{"compound": "tetragonal Sc2Pt4AlSi3", "space_group": "#115", "system": "germanium at the silicon position (GeSi) (8-fold site), substituted fraction x = 1/12", "method": "HSE", "density of states within about 0.4 eV of the Fermi level [states/eV per atom]": 0.383}
{"compound": "Ti4AlN3 MAX phase", "system": "antimony at the aluminum position (SbAl), Sb doping level: 16.7%", "method": "r²SCAN", "lattice constant a [Å]": 2.996, "lattice constant c [Å]": 23.40, "mean distance from the doped site to its 12 nearest neighbours [Å]": 2.919, "change in volume per atom [%]": 0.668}
{"compound": "orthorhombic Si8CGe7", "space_group": "#25", "system": "antimony at the silicon position (SbSi) (site 4 of 6), substituted fraction x = 1/16", "method": "PET-OMAD-S (machine-learned potential)", "substitution energy [eV]": 0.88}
{"compound": "monoclinic Sn5HgSe6", "space_group": "#12", "system": "neutral vacancy on the selenium sublattice (VSe) (site 1 of 2), 36 atoms/cell", "method": "DFT-LDA", "density of states within about 0.4 eV of the Fermi level [states/eV per atom]": 0.237}